OH-terminated amorphous HfO<sub>2</sub> (6.7 OH nm⁻²), reaction O-H* + Hf(NMe2)4 → O-Hf(NMe2)3* + HNMe2 (Hf(NMe2)4 = tetrakis(dimethylamido)hafnium) at a full inhibitor layer of butyltrihydroxysilane (bound by Si(nBu)(OH)3 + OH* → SiC4H11O3* + H2O; 4.2 per nm²), less one molecule per cell,, 10 Pa gas pressure, 1.19 nm² cell by transition-state theory on optB88-vdW//r2SCAN+rVV10 (remark: not checked against measurements; one patch of a glass that a learned potential made; the inhibitors move aside, over an unknown barrier; the reference layer relaxed to a lower form; with estimated vibrations) → lg(k/s⁻¹) for the reaction starting from the adsorbed state, 250 °C -19.7
Cu (111), bare, reaction HfCp(OMe)3 → Hf(C5H5)(OMe)2* + OMe* (HfCp(OMe)3 = (cyclopentadienyl)trimethoxohafnium) at a full inhibitor layer of butanethiol (bound by BuSH → C4H9S* + ½ H2; 6.1 per nm²), less one molecule per cell,, cell footprint 1.48 nm² by rev-vdW-DF2//r2SCAN+rVV10 (remark: not checked against measurements; a product has no bond to the surface, and might desorb; includes a rearrangement of the surface; the inhibitors move aside, over an unknown barrier) → energy of the adsorbed products relative to the separated reactants 1.27 eV
F-terminated amorphous SiO<sub>2</sub> (4.1 F nm⁻²), reaction Mo(PhEt)2 → Mo(PhEt)* + PhEt (Mo(PhEt)2 = bis(ethylbenzene)molybdenum), cell footprint 1.45 nm² by optB88-vdW//r2SCAN+rVV10 (remark: r2SCAN+rVV10 missed its lab check on barriers; a lower path may exist; one patch of a glass that a learned potential made; the products lie above the transition state; the slab has a lower form) → activation energy from the adsorbed state 2.06 eV
Ru (0001), bare, reaction [C4H9Si]H* + Hf(NMe2)4 → [C4H9Si]Hf(NMe2)3* + HNMe2 (Hf(NMe2)4 = tetrakis(dimethylamido)hafnium) at a full inhibitor layer of butylsilane (bound by SiH3(nBu) → SiC4H10* + H2; 6.3 per nm²), less one molecule per cell,, 10 Pa gas pressure, 1.57 nm² cell by transition-state theory on optB88-vdW//r2SCAN+rVV10 (remark: not checked against measurements; from a constrained structure, not a true saddle; the reference layer relaxed to a lower form; with estimated vibrations) → lg(k/s⁻¹) for the reaction starting from the adsorbed state, 250 °C -69.4
W (110), bare, reaction Hf(MeCp)2Me(OMe) → C14H19HfO* + H* (by C-H scission; Hf(MeCp)2Me(OMe) = methoxo(methyl)bis(methylcyclopentadienyl)hafnium) at a full inhibitor layer of aniline (bound by aniline → C6H6N* + ½ H2; 2.7 per nm²), cell footprint 1.48 nm² by r2SCAN+rVV10 → d(C–H) of the reacting pair at the TS 1.42 Å, d(H–W) of the reacting pair at the TS 2.14 Å, d(C–W) of the reacting pair at the TS 2.88 Å
bare TiN(100), reaction SiMe2(nOct)(NMe2) → C12H28NSi* + H* (by C-H scission, on the surface's metal atoms; SiMe2(nOct)(NMe2) = (dimethylamino)dimethyl(octyl)silane), 1.78 nm² cell, gas at 10 Pa by transition-state theory on r2SCAN+rVV10 (remark: this method missed its lab check on sticking probabilities; assumes that the H is carried off; crowded by its periodic images; with estimated vibrations) → log₁₀ of the net reaction rate per surface site (s⁻¹) at 150 °C, side reactions ignored -6.8, log₁₀ of the net reaction rate per surface site (s⁻¹) at 250 °C, side reactions ignored -3.2, log₁₀ of the net reaction rate per surface site (s⁻¹) at 350 °C, side reactions ignored -3.0, log₁₀ of the net reaction rate per surface site (s⁻¹) at 450 °C, side reactions ignored -3.2